YPtNi [P-62m], (10-10) facet, 11.7 Å thick by r²SCAN → surface energy 1.70 J/m2